Computed values

MnPt$_{3}$Co$_{2}$ [Pmm2, #25] was studied in optB88-vdW (remark: doubtful: it includes the strain energy of another functional's geometry), where its formation energy equals -0.03 eV/atom.

Within GGA-PBEsol, AuAg$_{2}$Te$_{2}$ [C2/m, #12] (+2.4% isotropic strain within the (010) plane) is found to have a density of states within about 0.2 eV of the Fermi level of 0.288 states/eV per atom, an energy relative to the unstrained cell of 1.435 meV/atom and a mean in-plane stress, positive in tension of 0.515 GPa.